Simulation summary

compound; system; method; remark; result
aqueous Ti-O scission with F⁻ as the etching species (Ti(OH)3-OTi(OH)3 cluster for TiO2); 1 M etchant, no further explicit water, pathway beginning with the metal binding the incoming group; B3LYP-D4/C-PCM; "this method missed its lab check; the metal has fewer neighbors than in many solids, so may react far more easily than its film; the metal may hold too few waters; with so few waters the barrier may be far off; ωB97M-V's barriers on metals are below measured ones; forms with a further bridge, which can be much lower, were left out"; Gibbs energy rise at 25 °C (between the two points that set ωB97M-V's barrier) 54.2 kJ/mol
CH3CNCH3* → CH3NCCH2* + H* on the Al-terminated Ni2Al3(10-11) surface; -; optB88-vdW//rev-vdW-DF2; the same calculation in rev-vdW-DF2 missed its lab check; activation barrier from the adsorbed reactant 1.18 eV
zero-bias junction of FE Hf0.5Zr0.5O2(001) (Pca2_1) with N-terminated TiN(111) on both sides; 8 cation planes thick, ordered alloy, rock-salt TiN strained to fit the film, abrupt single-domain model, polarization counted from cubic fluorite, with 1/2 O added and 1/2 H added for each outermost cation at its top interface, polarized toward the top interface, at the interface that the polarization points toward; r²SCAN+rVV10; "not checked against measurements; an electrode reconstructed"; "distance from the film's outermost cations to the electrode's first plane 3.59 Å; buckling of the electrode's first plane 0.34 Å; Bader charge of the nearer half of the electrode 0.67 e/nm²; mean Bader charge of the film's outermost H 0.45 e; mean Bader charge of the film's outermost O -1.28 e; greatest height of the film's H beyond its outermost cations 3.18 Å"
AlN(10-10) fully terminated with NH2 on the top Al atoms and H on the top N atoms, one per atom; recoil ejection of Al(NH2) from the surface, outward momentum normal to the surface imparted to the entire Al(NH2) moiety, attached via 3 Al–N bonds with its Al lying 2.49 Å beneath the topmost atom, 0.93 nm² simulation cell, 0 K; r2SCAN; -; "mean length of its Al-N bonds to the surface (before the kick) 1.90 Å; Al-N bond length within the group (before the kick) 1.83 Å; mean N-H bond length within the group (before the kick) 1.02 Å; total Bader charge of the group (before the kick) 1.61 e; Bader charge of the kicked Al (before the kick) 2.40 e; mean Bader charge of the N bonded to it (before the kick) -2.29 e"